CaLa6Mg in C2/m by r²SCAN → plasma frequency 1.89 eV, rms Fermi velocity 1.97 ×10⁵ m/s, resistivity times mean free path 29.3 ×10⁻¹⁶ Ω m², lowest plasma frequency 1.79 eV, highest plasma frequency 1.98 eV, resistivity times mean free path along best axis 27.5 ×10⁻¹⁶ Ω m²
Y5In2Ga in Pbam by r²SCAN → plasma frequency 1.75 eV, rms Fermi velocity 2.20 ×10⁵ m/s, resistivity times mean free path 37.4 ×10⁻¹⁶ Ω m², lowest plasma frequency 1.51 eV, highest plasma frequency 1.93 eV, resistivity times mean free path along best axis 32.9 ×10⁻¹⁶ Ω m²